Simulation summary

## Tl3Sc5O12 (R-3), (0001) surface
DFT (r2SCAN) results
valence band maximum below the vacuum level: 6.27 eV

## CaV3O4 (Pmma)
r2SCAN+U results
maximum local magnetic moment: 2.24 μ_B
magnetisation μ0M: 0.00 T
energy change from FM to the most stable non-FM ordering: -213 meV per magnetic atom

## Sc2ZrTi2N5 (R-3m)
DFT-PBEsol results
formation energy from the elements: -1.98 eV/atom

## Zr7C6 (C2/m)
DFT (r2SCAN) results
net spin moment: 0.00 μB/atom

## BaSrPdTiO6 (F-43m), (110) surface
r2SCAN+rVV10 results
surface energy per unit area: 1.52 J/m2

## CuAg3Au3Ga2 (P-62m)
DFT (r2SCAN) results
density: 12.60 g/cm^3
cohesive energy per atom: 3.24 eV/atom
total DOS at the Fermi energy: 0.234 per eV per atom

## Be2Si2C3 (I-4m2)
G₀W₀@r2SCAN results
calculated Eg^dir (G0W0+SOC): 1.49 eV
calculated ΔEg (direct minus fundamental, SOC-corrected G0W0): 0.05 eV

## Zr3B2N2 (P6_3/mmc)
DFT (r2SCAN) results
shear elastic modulus: 190 GPa
tensile modulus: 455 GPa

## Sr2Mg12Mn4Rh9Pd8 (R3m)
r2SCAN+rVV10 results
net spin moment: 0.01 μB/atom

## Sc2CrO6 (I-42m)
hybrid DFT (HSE06) results
calculated smallest valence-to-conduction band separation at the same k-point: 3.62 eV

## Ca3Ga3Ge3O14 (P321)
DFT (r2SCAN) results
shear elastic modulus: 37 GPa
tensile modulus: 101 GPa

## MgFeSi2Te2 (C2/m)
DFT (r2SCAN) results
remark: the magnetic order is undecided
maximum local magnetic moment: 0.13 μ_B
magnetisation μ0M: 0.01 T
abs(P(EF)): 13 %
energy change from FM to the most stable non-FM ordering: 0.9 meV per magnetic atom

## KGd(CO3)2 (R-3), (0001) surface
DFT (r2SCAN) results
valence band maximum below the vacuum level: 5.04 eV

## Ba2Sc2(B2O5)(BO3)2 (P-1)
a search for other structures (r2SCAN, from learned potentials' guesses) results
energy of the lowest competing structure found in a search relative to this crystal: 42 meV per atom

## RbCaAgSnO4 (P2_1/m)
DFT (r2SCAN) results
density: 5.54 g/cm^3
energy relative to competing phases: 36 meV per atom
cohesive energy per atom: 4.37 eV/atom

## K5Tl3O (Immm), (100) surface
DFT (r2SCAN) results
remark: on (100), N next to K, H to O
r2SCAN final-state (FS) energy of NH3 split into neighbouring adsorbates: -1.02 eV

## Be2FeAl3O8 (P2_1/m)
r2SCAN+U results
shear elastic modulus: 143 GPa
tensile modulus: 355 GPa

## Zn2GeSiAs4 (I-4)
hybrid DFT (HSE06) results
calculated smallest valence-to-conduction band separation at the same k-point: 1.59 eV

## MgSn3O7 (P-1), (-121) surface
DFT (r2SCAN) results
surface energy per unit area: 1.24 J/m2

## Ba12Mn23BeP24 (I222)
HSEsol results
formation energy from the elements: -1.02 eV/atom

## IrPtSi (F-43m)
DFT (r2SCAN) results
incompressibility: 260 GPa

## Ge3Ir2Te3 (R-3)
r2SCAN+rVV10 results
net spin moment: 0.00 μB/atom

## Si (P42/ncm)
DFT (r2SCAN) results
incompressibility: 91 GPa
lab value: Si (cubic diamond, Fd-3m): bulk modulus = 98 GPa (298 K)

## BaO (I41md)
DFT (r2SCAN) results
formation energy from the elements: -2.61 eV/atom
lab value: BaO (Fm-3m): formation enthalpy = -554 kJ/mol, or -2.87 eV/atom (298 K)

## Hf2ZrSi2 (P4/mbm), (201) surface
DFT (r2SCAN) results
surface energy per unit area: 2.04 J/m2

## CsAlAs2S5 (P1), Ge_As
the study of a defect (r2SCAN, against HSE06's band edges, with one trapped carrier's self-interaction removed) results
dopant formation energy at mid-gap: 0.91 eV

## La5B4N9 (Pbcm)
the study of doping limits (r2SCAN, against HSE06's band edges) results
n-type doping limit (E_CBM − EF): -0.58 eV
p-type Fermi-level pinning energy above the valence-band maximum: 0.75 eV
larger of the doping-limit offsets EC − E_lim(n) and E_lim(p) − EV: 0.75 eV

## BiGeTe3 (C2/m), neutral Ge vacancy, Ge-rich
r2SCAN+rVV10 results
defect formation enthalpy ΔHf: 1.73 eV

## Ca3Si8H (R-3m), (0001) surface
RPBE results
non-dissociative H2O adsorption energy with the RPBE functional: -0.34 eV

## CuScTi2N4 (P-3m1), (01-13) surface
DFT (r2SCAN) results
surface energy per unit area: 1.46 J/m2

## ZrIrBe (P-62m), (10-10) surface
DFT (r2SCAN) results
surface energy per unit area: 2.54 J/m2

## Pt14CuGe (P-1), (-122) surface
DFT (r2SCAN) results
surface energy per unit area: 1.61 J/m2